Calculated properties

At the r2SCAN+rVV10 level, (NH4)2C4O4 (space group P21/c) shows a 2p-projected electron count per C site in the occupied bands of 2.2, a VBM-referenced center of mass of the occupied C 2p partial DOS of -6.11 eV, a 1s-projected electron count per H site in the occupied bands of 0.5, a VBM-referenced center of mass of the occupied H 1s partial DOS of -8.50 eV, a 2p-projected electron count per O site in the occupied bands of 4.7 and a VBM-referenced center of mass of the occupied O 2p partial DOS of -4.22 eV.
According to DFT-r2SCAN, Y2Au3Al4Ge (space group P-4m2) has a 4d-projected electron count per Y site in the occupied bands of 2.1, a DOS-weighted average of E − EF over occupied Y 4d states of -2.38 eV, a 5d-projected electron count per Au site in the occupied bands of 9.5, a DOS-weighted average of E − EF over occupied Au 5d states of -5.85 eV, a 3p-projected electron count per Al site in the occupied bands of 2.4 and a DOS-weighted average of E − EF over occupied Al 3p states of -3.69 eV.
According to DFT-r2SCAN, La2Pd6Zn (space group P-3m1) has a 5d-projected electron count per La site in the occupied bands of 2.1, a DOS-weighted average of E − EF over occupied La 5d states of -2.80 eV, a 4f-projected electron count per La site in the occupied bands of 0.2, a DOS-weighted average of E − EF over occupied La 4f states of -2.36 eV, a 4d-projected electron count per Pd site in the occupied bands of 9.3 and a DOS-weighted average of E − EF over occupied Pd 4d states of -2.85 eV.
At the DFT-r2SCAN level, YbIn2S4 (space group Cccm) shows a 5d-projected electron count per Yb site in the occupied bands of 1.4, a 4f-projected electron count per Yb site in the occupied bands of 13.9, a VBM-referenced center of mass of the occupied Yb 4f partial DOS of -0.05 eV, a 5s-projected electron count per In site in the occupied bands of 0.9, a VBM-referenced center of mass of the occupied In 5s partial DOS of -7.78 eV and a 5p-projected electron count per In site in the occupied bands of 1.5.
At the DFT-r2SCAN level, K4CdZnGe2 (space group C2/m) shows a 3p-projected electron count per K site in the occupied bands of 6.0, a VBM-referenced center of mass of the occupied K 3p partial DOS of -15.37 eV, a 4d-projected electron count per Cd site in the occupied bands of 10, a VBM-referenced center of mass of the occupied Cd 4d partial DOS of -9.03 eV, a 3d-projected electron count per Zn site in the occupied bands of 10 and a VBM-referenced center of mass of the occupied Zn 3d partial DOS of -7.12 eV.
At the DFT-r2SCAN level, In2WO6 (space group P212121) shows a 5s-projected electron count per In site in the occupied bands of 0.5, a VBM-referenced center of mass of the occupied In 5s partial DOS of -4.82 eV, a 5p-projected electron count per In site in the occupied bands of 0.7, a VBM-referenced center of mass of the occupied In 5p partial DOS of -3.26 eV, a 5d-projected electron count per W site in the occupied bands of 3.0 and a VBM-referenced center of mass of the occupied W 5d partial DOS of -4.07 eV.
According to DFT-r2SCAN, La2AgPdO6 (space group P-1) has a 4d-projected electron count per Ag site in the occupied bands of 9.4, a VBM-referenced center of mass of the occupied Ag 4d partial DOS of -3.65 eV, a 5d-projected electron count per La site in the occupied bands of 1.1, a VBM-referenced center of mass of the occupied La 5d partial DOS of -3.24 eV, a 4f-projected electron count per La site in the occupied bands of 0.2 and a VBM-referenced center of mass of the occupied La 4f partial DOS of -2.19 eV.
At the DFT-r2SCAN level, MnRuAs2 (space group Pmn21) shows a 3d-projected electron count per Mn site in the occupied bands of 5.6, a DOS-weighted average of E − EF over occupied Mn 3d states of -3.26 eV, a 4d-projected electron count per Ru site in the occupied bands of 7.4, a DOS-weighted average of E − EF over occupied Ru 4d states of -2.77 eV, a 4s-projected electron count per As site in the occupied bands of 1.6 and a DOS-weighted average of E − EF over occupied As 4s states of -11.92 eV.
At the r2SCAN+rVV10 level, Ca5Bi2As2 (space group Cmce) shows a 6s-projected electron count per Bi site in the occupied bands of 1.9, a DOS-weighted average of E − EF over occupied Bi 6s states of -10.19 eV, a 6p-projected electron count per Bi site in the occupied bands of 4.4, a DOS-weighted average of E − EF over occupied Bi 6p states of -1.49 eV, a 4s-projected electron count per As site in the occupied bands of 1.8 and a DOS-weighted average of E − EF over occupied As 4s states of -9.76 eV.
According to r2SCAN+rVV10, C17H22O5S (space group P1) has a 3p-projected electron count per S site in the occupied bands of 4.1 and a VBM-referenced center of mass of the occupied S 3p partial DOS of -2.13 eV.
At the DFT-r2SCAN level, Hf4RhIn (space group P4/mmm) shows a 5p-projected electron count per In site in the occupied bands of 2.3 and a DOS-weighted average of E − EF over occupied In 5p states of -3.08 eV.
According to DFT-r2SCAN, Ba2Pt3AgGe4 (space group P-4m2) has a 4s-projected electron count per Ge site in the occupied bands of 1.6, a DOS-weighted average of E − EF over occupied Ge 4s states of -8.56 eV, a 4p-projected electron count per Ge site in the occupied bands of 3.0 and a DOS-weighted average of E − EF over occupied Ge 4p states of -3.09 eV.
According to DFT-r2SCAN, ZrFe5 (space group P6/mmm) has a 4d-projected electron count per Zr site in the occupied bands of 3.1, a DOS-weighted average of E − EF over occupied Zr 4d states of -2.33 eV, a 3d-projected electron count per Fe site in the occupied bands of 6.8 and a DOS-weighted average of E − EF over occupied Fe 3d states of -2.44 eV.
According to DFT-r2SCAN, CaAgPdF6 (space group C2/c) has a 4d-projected electron count per Ag site in the occupied bands of 9.8, a VBM-referenced center of mass of the occupied Ag 4d partial DOS of -1.34 eV, a 4d-projected electron count per Pd site in the occupied bands of 8.0, a VBM-referenced center of mass of the occupied Pd 4d partial DOS of -3.44 eV, a 2p-projected electron count per F site in the occupied bands of 5.7 and a VBM-referenced center of mass of the occupied F 2p partial DOS of -4.49 eV.
At the DFT-r2SCAN level, Sc2GaP (space group Cmcm) shows a 3p-projected electron count per P site in the occupied bands of 4.1 and a DOS-weighted average of E − EF over occupied P 3p states of -2.93 eV.
At the DFT-r2SCAN level, V2MoAl (space group P4/mmm) shows a 3d-projected electron count per V site in the occupied bands of 3.9, a DOS-weighted average of E − EF over occupied V 3d states of -1.86 eV, a 4d-projected electron count per Mo site in the occupied bands of 5.4, a DOS-weighted average of E − EF over occupied Mo 4d states of -2.42 eV, a 3p-projected electron count per Al site in the occupied bands of 2.5 and a DOS-weighted average of E − EF over occupied Al 3p states of -2.97 eV.
According to DFT-r2SCAN, MgAg4Sb2 (space group R-3m) has a 4d-projected electron count per Ag site in the occupied bands of 9.9, a DOS-weighted average of E − EF over occupied Ag 4d states of -4.99 eV, a 5s-projected electron count per Sb site in the occupied bands of 1.8, a DOS-weighted average of E − EF over occupied Sb 5s states of -9.47 eV, a 5p-projected electron count per Sb site in the occupied bands of 4.2 and a DOS-weighted average of E − EF over occupied Sb 5p states of -2.98 eV.
According to DFT-r2SCAN, Cu2HgSnTeS3 (space group Cm) has a 3d-projected electron count per Cu site in the occupied bands of 9.8, a DOS-weighted average of E − EF over occupied Cu 3d states of -2.05 eV, a 5d-projected electron count per Hg site in the occupied bands of 10, a DOS-weighted average of E − EF over occupied Hg 5d states of -7.39 eV, a 5s-projected electron count per Sn site in the occupied bands of 1.3 and a DOS-weighted average of E − EF over occupied Sn 5s states of -8.79 eV.
According to DFT-r2SCAN, LaPd2In2 (space group I4/mmm) has a 5s-projected electron count per In site in the occupied bands of 1.1, a DOS-weighted average of E − EF over occupied In 5s states of -5.84 eV, a 5p-projected electron count per In site in the occupied bands of 2.1 and a DOS-weighted average of E − EF over occupied In 5p states of -3.00 eV.
According to DFT-r2SCAN, LaZrTaIr2 (space group I-4m2) has a 5d-projected electron count per Ta site in the occupied bands of 3.9, a DOS-weighted average of E − EF over occupied Ta 5d states of -2.59 eV, a 5d-projected electron count per Ir site in the occupied bands of 7.9 and a DOS-weighted average of E − EF over occupied Ir 5d states of -3.40 eV.
At the DFT-r2SCAN level, Pd2SnGe (space group Pmc21) shows a 4d-projected electron count per Pd site in the occupied bands of 9.3, a DOS-weighted average of E − EF over occupied Pd 4d states of -3.80 eV, a 5s-projected electron count per Sn site in the occupied bands of 1.4, a DOS-weighted average of E − EF over occupied Sn 5s states of -7.77 eV, a 5p-projected electron count per Sn site in the occupied bands of 2.5 and a DOS-weighted average of E − EF over occupied Sn 5p states of -3.69 eV.
According to DFT-r2SCAN, NbFe4B2 (space group Cmmm) has a 4d-projected electron count per Nb site in the occupied bands of 4.1, a DOS-weighted average of E − EF over occupied Nb 4d states of -3.31 eV, a 3d-projected electron count per Fe site in the occupied bands of 6.7, a DOS-weighted average of E − EF over occupied Fe 3d states of -2.79 eV, a 2p-projected electron count per B site in the occupied bands of 2.7 and a DOS-weighted average of E − EF over occupied B 2p states of -4.38 eV.
At the DFT-r2SCAN level, CuS2 (space group Pnnm) shows a 3d-projected electron count per Cu site in the occupied bands of 9.6, a DOS-weighted average of E − EF over occupied Cu 3d states of -2.78 eV, a 3p-projected electron count per S site in the occupied bands of 4.4 and a DOS-weighted average of E − EF over occupied S 3p states of -4.52 eV.
At the r2SCAN+rVV10 level, C4H10Al3FNO13P3 (space group P-1) shows a 2p-projected electron count per C site in the occupied bands of 2.8, a VBM-referenced center of mass of the occupied C 2p partial DOS of -4.93 eV, a 3p-projected electron count per P site in the occupied bands of 1.1, a VBM-referenced center of mass of the occupied P 3p partial DOS of -5.91 eV, a 2p-projected electron count per O site in the occupied bands of 5.1 and a VBM-referenced center of mass of the occupied O 2p partial DOS of -3.47 eV.